{"formula": "a-SiO2 (4.1 OH/nm²)", "case": "reaction O-H* + MoCl5 → O-MoCl4* + HCl at a full inhibitor layer of pivalic acid (bound by tBuCOOH + OH* → C5H9O2* + H2O; 2.8 per nm²), surface cell area 1.45 nm², p = 10 Pa", "xc": "transition-state theory on r2SCAN+rVV10", "remark": "not checked against measurements; one patch of a glass that a learned potential made; the slab has a lower form; with estimated vibrations", "log10(r_net / s⁻¹) per site at 250 °C, competing reactions neglected": -10.0, "log10(r_net / s⁻¹) per site at 400 °C, competing reactions neglected": -7.9, "log10(r_net / s⁻¹) per site at 550 °C, competing reactions neglected": -6.6}
{"formula": "a-Si3N4 surface bearing 4.3 NH2 groups and 4.3 NH groups per nm²", "case": "reaction [C11H19O2]* + Ru(tmm)(CO)3 → [C11H19O2]Ru(tmm)(CO)2* + CO (Ru(tmm)(CO)3 = tricarbonyl(trimethylenemethane)ruthenium) at a full inhibitor layer of 2,2,6,6-tetramethyl-3,5-heptanedione (enol) (bound by Hthd + NH2* → C11H19O2* + NH3; 1.7 per nm²), less one molecule per cell,, surface cell area 1.16 nm², p = 10 Pa", "xc": "transition-state theory on rev-vdW-DF2//r2SCAN+rVV10", "remark": "not checked against measurements; an unconfirmed saddle; its edge-sharing tetrahedra may be unusually reactive; one patch of a glass that a learned potential made; the reference layer relaxed to a lower form; the slab has a lower form; with estimated vibrations", "log10(r_net / s⁻¹) per site at 150 °C, competing reactions neglected": -19.7, "log10(r_net / s⁻¹) per site at 250 °C, competing reactions neglected": -16.0, "log10(r_net / s⁻¹) per site at 350 °C, competing reactions neglected": -13.4}
{"formula": "bare Ru(0001) surface", "case": "reaction Ru(dmbd)(CO)3 → Ru(dmbd)(CO)2* + CO* (Ru(dmbd)(CO)3 = tricarbonyl(2,3-dimethylbutadiene)ruthenium) at a full inhibitor layer of ethanol (bound by EtOH → C2H5O* + ½ H2; 5.7 per nm²), surface cell area 1.57 nm², p = 10 Pa", "xc": "transition-state theory on optB88-vdW//r2SCAN+rVV10", "remark": "not checked against measurements; from a constrained structure, not a true saddle; the inhibitors move aside, over an unknown barrier; the top may be a constrained point on the way into the layer; with estimated vibrations", "log10(r_net / s⁻¹) per site at 150 °C, competing reactions neglected": -11.4, "log10(r_net / s⁻¹) per site at 250 °C, competing reactions neglected": -10.0, "log10(r_net / s⁻¹) per site at 350 °C, competing reactions neglected": -10.7}